Simulation summary

Task: estimate the PBEsol result for HT-LiCoO2 (+1.5% biaxial strain in the (0001) plane, other dimensions held).
Answer: frequency of the lowest Γ-point optical mode (negative values denote imaginary frequencies) 222.2 cm-1

Q: What does PET-OMAD-S (machine-learned potential) give for trigonal CaGaSiH (space group P3m1) (remark: without LO-TO splitting)?
A: The highest phonon wavenumber at q = 0 (without LO–TO splitting) is 1137 cm-1.

Task: estimate the PBEsol result for cubic Sr3CaF8 (space group Pm-3m).
Answer: average volume per atom 15.3 Å³ per atom

Task: estimate the PBEsol result for cubic PbCl2 (space group Fm-3m) (on the lattice of BaCl2).
Answer: computed electronic band gap 3.29 eV
When unstrained PbCl2 (orthorhombic, Pnma) is measured, the band gap is 4.88 eV (298 K).